MgMoN2 in P63/mmc, +2.25% shear strain between [0001] and [11-20] / PBEsol / E_strained − E_unstrained: 2.715 meV per atom / τ_shear: 4.035 GPa
ScSnSbTe4 in R3m, +1% uniaxial strain along [0001] / SCAN+rVV10 / E_strained − E_unstrained: 0.406 meV per atom / uniaxial normal stress (compression negative): 0.418 GPa
tin monotelluride (SnTe) in #62, under biaxial strain of -1% in the (100) plane / rVV10 / E_strained − E_unstrained: 1.650 meV per atom / mean biaxial stress (tension positive): -0.776 GPa
Te2Se in #186, uniaxially strained by +3% along [1-100], zero transverse strain / r²SCAN+D3(BJ) / E_strained − E_unstrained: 5.507 meV per atom / uniaxial normal stress (compression negative): 1.896 GPa
tetranickel nitride (Ni4N) in #221, under biaxial strain of +1.2% in the (001) plane / MS-B86bl / E_strained − E_unstrained: 3.598 meV per atom / mean biaxial stress (tension positive): 4.703 GPa
K2TlTaSe4 in #121, biaxially strained by -3.6% in the (001) plane, cell otherwise fixed / PBEsol / E_strained − E_unstrained: 11.97 meV per atom / mean biaxial stress (tension positive): -1.903 GPa
LiScSn2O6 in #146, uniaxially strained by +2.4% along [0001], zero transverse strain / r²SCAN+rVV10 / E_strained − E_unstrained: 4.929 meV per atom / uniaxial normal stress (compression negative): 5.721 GPa
MgZr2Rh in #99, ε_[110] = +1%, uniaxial / PET-OMAD-S (machine-learned potential) / E_strained − E_unstrained: 0.915 meV per atom / uniaxial normal stress (compression negative): 1.357 GPa
SrCaYAgSe4 in #10, under biaxial strain of +0.8% in the (001) plane / r²SCAN / E_strained − E_unstrained: 0.977 meV per atom / mean biaxial stress (tension positive): 0.736 GPa
ordered Mg0.5Cd0.5Sc4Zr in #139, under biaxial strain of +1.6% in the (110) plane / PET-OMat-S (machine-learned potential) / E_strained − E_unstrained: 3.600 meV per atom / mean biaxial stress (tension positive): 1.510 GPa
BeZn4S5 in #119, biaxially strained by +2.4% in the (001) plane, cell otherwise fixed / r²SCAN / E_strained − E_unstrained: 11.31 meV per atom / mean biaxial stress (tension positive): 3.882 GPa
alpha′-Ag3In in #221, uniaxially strained by +1% along [111], zero transverse strain / r²SCAN (remark: doubtful: the k-mesh, or the interpolation on it, may be too coarse) / E_strained − E_unstrained: 0.429 meV per atom / uniaxial normal stress (compression negative): 0.944 GPa